Calculated properties

InGaZnO4 (amorphous), O atom (bonded to 1 In, 1 Ga and 2 Zn; 2.85 Å from the defect) at interstitial H (charge +1; as a hydroxyl; nearest metals Zn at 2.2 Å, In at 2.6 Å, Ga at 2.7 Å, In at 2.8 Å and Ga at 2.9 Å) by HSE06 on r2SCAN geometries (remark: such values missed their lab check; a learned potential made the glass) -> oxygen-17 quadrupolar coupling C_Q 1.31 MHz